{"formula": "(110)-oriented CaSc4Pd5 surface", "sg": "P4/mmm", "case": "9.4 Å thin film", "xc": "r2SCAN+D3(BJ)-ATM", "density of states N(E) averaged over approximately E_F ± 0.2 eV [states/eV per atom]": 0.590}
{"formula": "Ti2MoC2N", "sg": "Imm2", "xc": "PBEsol", "atomic volume [Å³ per atom]": 9.8}
{"formula": "bcc wolfram", "xc": "EAM (force field)", "speed of sound (longitudinal, polycrystalline) [km/s]": 5.193, "polycrystalline shear wave velocity [km/s]": 2.869, "θ_D from elastic constants [K]": 378.9, "experiment": "longitudinal speed of sound 5.41 km/s (bulk (plate) velocity, drawn), transverse speed of sound 2.9092 km/s, Debye temperature 312 K (298 K)"}
{"formula": "In2Al4N3P3", "sg": "P1", "case": "Sn-on-In substitution (Sn_In) (site 1 of 2), substituted fraction x = 1/4", "xc": "MS-PBEl", "remark": "doubtful: it includes the strain energy of another functional's geometry", "substitution energy E_sub [eV]": 0.46}
{"formula": "Li3CeSb2", "sg": "P-3m1", "xc": "r2SCAN+SOC", "remark": "doubtful: the moment doesn't fit the electron count, so bands are partly filled on this k-mesh", "maximum local spin moment [μ_B]": 0.943, "magnitude of the largest atomic orbital magnetic moment [μ_B]": 0.452}
{"formula": "La10Sn4O3", "sg": "I4/mmm", "case": "Bi-on-Sn substitution (Bi_Sn) (9-fold site), substituted fraction x = 1/8", "xc": "BEEF-vdW", "density of states N(E) averaged over approximately E_F ± 0.4 eV [states/eV per atom]": 0.990}
{"formula": "(110)-oriented Nb3Ni2 surface", "sg": "I4/mmm", "case": "6.8 Å thin film", "xc": "PBEsol", "work function φ [eV]": 4.51}
{"formula": "Fe4Ni3", "sg": "R3m", "xc": "r2SCAN", "E_form [eV atom⁻¹]": 0.02}
{"formula": "IrCoGe2", "sg": "Fm-3m", "xc": "optB86b-vdW+SOC", "density of states N(E) averaged over approximately E_F ± 0.2 eV [states/eV per atom]": 0.696, "maximum local spin moment [μ_B]": 1.105, "magnitude of the largest atomic orbital magnetic moment [μ_B]": 0.031}
{"formula": "(001)-oriented Ca2PN3 surface", "sg": "Cmce", "case": "16.8 Å thin film", "xc": "PBEsol", "surface energy per unit area [J/m²]": 1.21}
{"formula": "Ag6SbAsO8", "sg": "P23", "xc": "LDA", "remark": "doubtful: it includes the strain energy of another functional's geometry", "E_form [eV atom⁻¹]": -0.67}
{"formula": "GaAlSeS", "sg": "P3m1", "xc": "r2SCAN+D3(BJ)", "E_form [eV atom⁻¹]": -0.87}